rev-vdW-DF2 predicts that a bilayer of WSSe (Se-W-S from the bottom) on WSSe (S-W-Se from the bottom) midway between AbA BcB and AbA CaC stacking (at -2% biaxial strain, sites lettered from the bottom, anions in capitals) (remark: not checked against measurements; sensitive to the choice of valence shells) has a relative stacking energy (AbA BcB set to zero) of 13.13 meV per unit cell and an interlayer separation measured between the facing planes of atoms of 3.367 Å. r2SCAN+rVV10 predicts that the AbA AbA-stacked bilayer of MoSSe (Se-Mo-S from the bottom) over MoSSe (S-Mo-Se from the bottom) (biaxial strain of -4%, stacking sequence read from the bottom up, capital letters denote anions) (remark: not checked against measurements) has a relative stacking energy (AbA BcB set to zero) of 55.48 meV per unit cell and an interlayer separation measured between the facing planes of atoms of 3.870 Å. rev-vdW-DF2 predicts that a bilayer of H-MoSTe (S-Mo-Te from the bottom) midway between AbA BcB and AbA CaC stacking (site order: bottom to top, uppercase = anion) (remark: not checked against measurements; rough, as the gap is nearly or fully closed; sensitive to the choice of valence shells) has a relative stacking energy (AbA BcB set to zero) of 28.10 meV per unit cell and an interlayer separation measured between the facing planes of atoms of 3.323 Å. DFT-LDA gives a bilayer of H-WSTe (Te-W-S from the bottom) on H-WSTe (S-W-Te from the bottom) midway between AbA BcB and AbA CaC stacking (site order: bottom to top, uppercase = anion) (remark: not checked against measurements) a relative stacking energy (AbA BcB set to zero) of 16.00 meV per unit cell and an interlayer separation measured between the facing planes of atoms of 3.669 Å. DFT-LDA gives a bilayer of H-MoSeTe (Te-Mo-Se from the bottom) on H-MoSeTe (Se-Mo-Te from the bottom) midway between AbA BcB and AbA CaC stacking (site order: bottom to top, uppercase = anion) (remark: not checked against measurements) a relative stacking energy (AbA BcB set to zero) of 19.59 meV per unit cell and an interlayer separation measured between the facing planes of atoms of 3.617 Å.